Li2IrIn [F-43m] by r2SCAN → interband imaginary permittivity ε″ at 0.5 eV 18, interband imaginary permittivity ε″ at 0.75 eV 32, interband imaginary permittivity ε″ at 1 eV 45, interband imaginary permittivity ε″ at 1.25 eV 27, interband imaginary permittivity ε″ at 1.5 eV 20, interband imaginary permittivity ε″ at 2 eV 13